DFT results

a single Y adatom on Cu(100) by r²SCAN+rVV10 → d_min(adatom–Cu) at the saddle point of the lowest-energy hopping path 2.51 Å, elevation above the unadsorbed surface's outermost atom at the activated state of the easiest hop 1.96 Å, Bader charge at the transition state of the lowest-barrier hop 1.39 e, absolute Hirshfeld spin moment of the adatom at the saddle point of the easiest hop 0.00 Bohr magnetons